the elementary step Ir(hfac)(CO)$_{2}$* → Ir(CF$_{3}$C(O)CC(CF$_{3}$)O)(CO)$_{2}$* + H* on Al-precovered Ir(211) (4.4 Al/nm²) (1.82 nm² cell, hfac: hexafluoroacetylacetonate) was studied in optB88-vdW//rev-vdW-DF2 (remark: the same calculation in rev-vdW-DF2 missed its lab check on clean surfaces' barriers; the barrier may be too high, as the path starts above the reactants' lowest state), where its energy of the transition state relative to the gas-phase reactant equals -4.06 eV.
Within r2SCAN ΔSCF on HSE06+D3(BJ) geometries, an O atom (bonded to 3 Hf at 2.00 to 2.20 Å; 1.1 Å from the defect's centre; 3.4 Å into the amorphous HfO2 from the interface) at an O vacancy (charge +2; 4.2 Å into the amorphous HfO2 from the interface) in a stack of non-crystalline HfO$_{2}$ on top of a single WSe$_{2}$ monolayer (remark: atoms' shifts narrowly missed their lab check; one small model of the interface; atoms move off their sites) is found to have a core-level O 1s binding-energy shift (relative to the mean line inside the amorphous HfO2 without the defect) of 0.26 eV.
An H atom (neighbours Ga at 1.61 Å (which has 3 O), In at 2.08 Å (5 O); nearest O at 2.65 and 2.67 Å) at an O vacancy with one H 3.3 Å away (charge 0; as H on metal; the missing O was bonded to 2 In, 1 Ga and 1 Zn; the metals nearest to the vacant site are In at 1.9 Å, In at 2.0 Å, In at 2.6 Å, In at 2.8 Å and Ga at 3.4 Å) in amorphous In-Ga-Zn-O (In:Ga:Zn = 2:3:1) was studied in LAK on r2SCAN geometries (remark: a learned potential made the glass; this form is never the stable one in HSE06), where its net s spin on the atom (in its PAW sphere) equals 0.002 electrons.
Within B3LYP-D4/C-PCM with 12 explicit outer waters, [WOF$_{3}$(OH)(H$_{2}$O)]⁻(aq) (spin-1/2 octahedral complex) is found to have a mean bond length from W to F of 2.001 Å, a mean bond length from W to oxo of 1.721 Å, a mean bond length from W to hydroxide of 1.973 Å, a mean bond length from W to water of 2.245 Å, a number of hydrogen bonds donated to the outer waters of 3 and a number of hydrogen bonds accepted from the outer waters of 6.
Within ωB97M-V/SMD//B3LYP-D4, the aqueous cleavage of the B-O bond of [BF3-OSiH3]⁻ (a cluster model of borosilicate glass) by acid hydrolysis with H3O⁺ (3 further explicit waters, etchant at 1 mol/L, direct path with no adduct) (remark: this method missed its lab check; the change with temperature is unreliable) is found to have a Gibbs energy barrier at 80 °C (largest rise from the reactants or any minimum reached first) of 108.6 kJ/mol, a log10 of the Eyring rate per bond in s⁻¹ (80 °C, 1 mol/L of etchant) of -3.2, a Gibbs energy barrier at 160 °C (largest rise from the reactants or any minimum reached first) of 120.2 kJ/mol and a log10 of the Eyring rate per bond in s⁻¹ (160 °C, 1 mol/L of etchant) of -1.5.
the aqueous cleavage of the Si-N bond of Si(CH2SiH3)(OH)2-NHSiH3 (a cluster model of SiCN) by water (helped by NH3) (3 further explicit waters, etchant at 1 mol/L, associative path) was studied in r2SCAN-D4/SMD//B3LYP-D4 (remark: this method missed its lab check), where its Gibbs energy of the reactant complex relative to the separated reactants (25 °C) equals 9.4 kJ/mol, its Gibbs energy of the first transition state relative to the separated reactants (Si-O forms and H transfer, 25 °C) equals 56.3 kJ/mol, its Gibbs energy of the first intermediate relative to the separated reactants (adduct, 25 °C) equals 53.2 kJ/mol, its Gibbs energy of the second transition state relative to the separated reactants (H transfer, 25 °C) equals 60.1 kJ/mol, its Gibbs energy of the second intermediate relative to the separated reactants (adduct, 25 °C) equals 31.8 kJ/mol and its Gibbs energy of the product complex relative to the separated reactants (25 °C) equals -26.9 kJ/mol.
An In atom (bonded to 5 O; 3.74 Å from the defect) at interstitial H (charge -1; as H on metal; nearest metals Zn at 1.9 Å, In at 2.0 Å, Zn at 2.1 Å, Zn at 2.8 Å and In at 3.3 Å) in amorphous In-Zn oxide (In:Zn = 2:1) was studied in LAK on r2SCAN geometries (remark: such values missed their lab check, which had only other elements; a learned potential made the glass; usually not the lowest form at this charge), where its quadrupole coupling C_Q of ¹¹⁵In equals 283 MHz.
Within CCSD(T) with a fixed core hole on r2SCAN+rVV10 geometries, an O atom (bonded to C) of gaseous carbonyl sulfide (COS) (isolated molecule) is found to have a core-level O 1s binding-energy shift (relative to O bonded to 2 H in gaseous H2O) of 0.47 eV.